First-principles data

formula	symmetry	functional	remark	result	lab value
tetragonal Ta2SrBaO6	P4/mmm	MACE-MPA-0 (machine-learned potential)	-	Voigt–Reuss–Hill shear modulus 71.36 GPa; VRH-averaged elastic modulus E 187.9 GPa; C11 321.6 GPa; C12 97.20 GPa; C13 95.67 GPa; C33 320.3 GPa	-
monoclinic In8N7Sb	Cm	SevenNet-l3i5 (machine-learned potential)	-	Voigt–Reuss–Hill shear modulus 30.75 GPa; VRH-averaged elastic modulus E 83.84 GPa	-
austenite (Fe)	-	PET-OMat-S (machine-learned potential)	not the ground state	Voigt–Reuss–Hill shear modulus 99.36 GPa; VRH-averaged elastic modulus E 227.0 GPa; energy relative to hcp 41.81 meV per atom; Poisson's ratio (Hill) 0.142; isotropic aggregate V_P 5.152 km/s; polycrystalline shear wave velocity 3.327 km/s	Young's modulus 120 GPa (austenite (fcc), 1185 K, dynamic technique); Fe (Im-3m): longitudinal speed of sound 5920 m/s, or 5.92 km/s (acoustic wave velocities), transverse speed of sound 3.22 km/s (soft iron); Fe (bcc, Im-3m): shear modulus 83 GPa; Fe (α, Im-3m): Poisson's ratio 0.28 (293 K)
monoclinic LiPSe2	C2/m	r²SCAN+D3(BJ)	-	Voigt–Reuss–Hill shear modulus 16.69 GPa; VRH-averaged elastic modulus E 40.78 GPa; energy difference ΔE with respect to the Cc phase 30.03 meV per atom; Poisson's ratio (Hill) 0.222; isotropic aggregate V_P 3.458 km/s; polycrystalline shear wave velocity 2.068 km/s	-